Simulation summary

| crystal | case | functional | remark | layer-projected DOS at the Fermi energy, cation layer 7 [per eV per cation] | layer-projected DOS at the Fermi energy, cation layer 8 [per eV per cation] |
|---|---|---|---|---|---|
| a shorted capacitor of polar (Pca21) Hf0.5Zr0.5O2 (001) between Mo(110) electrodes | 8 cation planes thick, ordered alloy, bcc Mo strained to fit the film, abrupt single-domain model, polarization counted from cubic fluorite, with Ti in place of the metal of the electrode's first plane at its top interface, polarized away from the top interface, planes counted from the interface that the polarization points away from | r2SCAN+rVV10 | not checked against measurements | 0.0082 | 0.15 |
| capacitor stack at 0 V (film: wurtzite Al0.86Sc0.14N (0001), both electrodes: Ti (0001)) | 8 ML (cation planes), minority cation in zigzag chains, hcp Ti strained in-plane to the film, single domain, plane index counted from the interface P points away from | r2SCAN+rVV10 | not checked against measurements; an interface reacted | 0.0056 | 0.039 |